DFT results

The etch step *TiF + HF(g) → *TiF-F + H (on 1 O) (HF splitting its H-F bond; once the site has reacted with 1 HF) on pristine TiO2-terminated (001) facet of SrTiO3 in its tetragonal phase (surface area of 1.21 nm² per cell) was studied in rev-vdW-DF2//r2SCAN+rVV10 (remark: not checked against measurements), where its adsorption energy before reaction (negative if bound) equals -0.88 eV.

The reaction GeCl4(g) + H* → GeCl3* + HCl(g) (exchange with a surface group; the two bonds swap partners) at a surface Si atom on Si(001)-(2×1)-H surface (A = 2.36 nm² per surface cell) was studied in ωB97M-V//r2SCAN+rVV10 (remark: not checked against measurements), where its adsorption energy before reaction (negative if bound) equals -0.42 eV, its reaction energy after desorption of the gaseous product, relative to the separated reactants equals -0.33 eV, its reaction energy from separated reactants to adsorbed products, before desorption equals -0.49 eV and its desorption energy of the gas-phase product equals 0.15 eV.

Within RPBE//r2SCAN+rVV10, the reaction O-H* + SiMe3(OMe) → O-SiMe3* + MeOH (first ligand exchange) on amorphous SiO2 with 4.1 OH groups per square nanometer (A = 1.45 nm² per surface cell) (remark: not checked against measurements; one patch of a glass that a learned potential made) is found to have an adsorption energy before reaction (negative if bound) of 0.09 eV, a reaction energy after desorption of the gaseous product, relative to the separated reactants of -0.05 eV, a reaction energy from separated reactants to adsorbed products, before desorption of 0.06 eV and a desorption energy of the gas-phase product of -0.11 eV.

Within ωB97M-V//r2SCAN+rVV10, the reaction N-H* + MoO2Cl2 → N-MoO2Cl* + HCl (first ligand exchange) on aminated monoclinic HfO2(001), with 3.8 bridging NH2 and 3.8 bridging OH per nm² (A = 1.06 nm² per surface cell) (remark: not checked against measurements) is found to have an adsorption energy before reaction (negative if bound) of -2.00 eV, a reaction energy after desorption of the gaseous product, relative to the separated reactants of 0.14 eV, an E_rxn at the most stable site found (separated products vs. separated reactants) of -0.71 eV, a reaction energy from separated reactants to adsorbed products, before desorption of -0.47 eV and a desorption energy of the gas-phase product of 0.62 eV.

The reaction SiH2Cl2(g) → SiH2Cl* + Cl* (dissociative adsorption) at two neighbouring top atoms (bare Si and bare Si) on otherwise H-covered 4H-SiC(0001) (A = 0.98 nm² per surface cell) was studied in RPBE//r2SCAN+rVV10 (remark: not checked against measurements; its electronic state is in doubt), where its adsorption energy before reaction (negative if bound) equals 0.17 eV and its reaction energy relative to the separated reactants equals -1.99 eV.

Within RPBE//r2SCAN+rVV10, the reaction SiH3CH3(g) → SiH3* + CH3* (dissociative adsorption) at neighbouring atoms of two dimers in one row (bare Ge and bare Ge) on otherwise H-covered Si(001)-2×1 (2.36 nm² cell) (remark: not checked against measurements) is found to have an adsorption energy before reaction (negative if bound) of 0.08 eV and a reaction energy relative to the separated reactants of -1.29 eV.

Within HSE06-D3(BJ)//r2SCAN+rVV10, the reaction Si3H8(g) + H* → SiH3* + Si2H6(g) (exchange with a surface group; the molecule's Si atom gives one of its own H atoms to the leaving group, and takes the surface's) at a surface Ge atom on H-covered Ge(001)-2×1 (2.56 nm² cell) (remark: not checked against measurements) is found to have an adsorption energy before reaction (negative if bound) of -0.69 eV, a reaction energy after desorption of the gaseous product, relative to the separated reactants of -0.44 eV, a reaction energy from separated reactants to adsorbed products, before desorption of -0.86 eV and a desorption energy of the gas-phase product of 0.42 eV.

The ligand transfer F* + Si(CH3)4 → CH3* + SiF(CH3)3, which hands CH3 to a top Ga atom (originally bonded to 3 F and 2 O) on fluorinated β-Ga2O3(010), with 11.6 F per nm² (1.37 nm² cell) was studied in HSE06-D3(BJ)//r2SCAN+rVV10 (remark: not checked against measurements; the surface is metastable, as it has a lower form), where its adsorption energy before reaction (negative if bound) equals -0.84 eV, its reaction energy from the separated reactants to the adsorbed products, before desorption equals -1.56 eV and its ΔE_r between separated reactants and separated products, surface in its lowest-lying structure found equals -0.86 eV.

Within HSE06-D3(BJ)//r2SCAN+rVV10, the etch step *TiBr + HBr(g) → *TiBr-Br + H (on 1 O) (HBr splitting its H-Br bond; once the site has reacted with 1 HBr) on bare anatase TiO2(101) (1.16 nm² cell) (remark: not checked against measurements) is found to have a reactant adsorption energy (negative if bound) of -0.78 eV.

Within r2SCAN+rVV10, the etch step (*N)2(*NH)SiH + H2O(g) → (*N)2(*NH)Si(OH) + H2(g) (H2O replacing H) on β-Si3N4(0001) with surface group densities of 6.0 nm⁻² for NH2 and 6.0 nm⁻² for NH (simulation cell of 1.50 nm²) (remark: not checked against measurements) is found to have a reactant adsorption energy (negative if bound) of -0.62 eV, a relative energy of the separated products (separated reactants = 0) of -1.36 eV, a reaction energy from separated reactants to adsorbed products of -1.42 eV and a desorption energy E_des of the volatile product of 0.06 eV.

The reaction O-H* + In(acac)3 → O-In(acac)2* + Hacac (first ligand exchange) on amorphous InGaZnO4 with 6.9 OH groups per square nanometer (A = 1.16 nm² per surface cell) was studied in RPBE//r2SCAN+rVV10 (remark: not checked against measurements; one patch of a glass that a learned potential made), where its adsorption energy before reaction (negative if bound) equals 1.14 eV, its reaction energy after desorption of the gaseous product, relative to the separated reactants equals 0.58 eV, its reaction energy from separated reactants to adsorbed products, before desorption equals 2.11 eV and its desorption energy of the gas-phase product equals -1.53 eV.

Within HSE06-D3(BJ)//r2SCAN+rVV10, the reaction NH3(g) → NH2* + H* (dissociative adsorption; NH2 goes to the Ga atom and H to the N atom) at two top atoms that surface each other across a trough (bare Ga and bare N) on clean (10-10)-oriented GaN surface (A = 1.32 nm² per surface cell) (remark: not checked against measurements) is found to have an adsorption energy before reaction (negative if bound) of -1.64 eV and a reaction energy relative to the separated reactants of -1.71 eV.